Calculated properties

DFT-r2SCAN run on Zr3Ti3SiAs2 (space group P-62m) finished: lightness (L*) = 81, CIELAB a* (+ red, − green) = -1, colour coordinate b* = 21, C* (CIELAB color) = 21